First-principles data

Q: What does transition-state theory on ωB97M-V//r2SCAN+rVV10 give for the reaction SiH3(nBu) → SiH2(nBu)* + H* (with one of the surface's OH pulled off it and onto the Si in the product's settled form, so that the unit has no bond to the surface; SiH3(nBu) = butylsilane) on amorphous HfO2 with 6.7 OH per nm² (1.19 nm² cell, gas at 10 Pa) (remark: r2SCAN+rVV10 missed its lab check on sticking probabilities; a product has no bond to the surface, and might desorb; one patch of a glass that a learned potential made; the product can fall back, so it assumes a further step that takes 1 s; with estimated vibrations)?
A: The lg(r$_{net}$ / s⁻¹) per site, competing pathways excluded, T = 150 °C is -12.6, the lg(r$_{net}$ / s⁻¹) per site, competing pathways excluded, T = 250 °C is -13.1, the lg(r$_{net}$ / s⁻¹) per site, competing pathways excluded, T = 350 °C is -13.5 and the lg(r$_{net}$ / s⁻¹) per site, competing pathways excluded, T = 450 °C is -13.7.